Computed values

Formula & Symmetry & System & Method & Remark & Hole effective mass (harmonic mean over directions) [m_e] \\
\hline
Janus SnSSe & #156 & - & DFT-LDA & - & 0.605 \\
Cd1 Pb3 S4 & #166 & - & DFT-LDA & - & 0.239 \\
WSSe & P-6m2 & -1% biaxial strain in the (0001) plane & DFT-LDA & - & 0.763 \\
K1 O4 Sr1 V1 & #62 & biaxial ε∥ = +3%, (100) plane & rSCAN & doubtful & 2.763 \\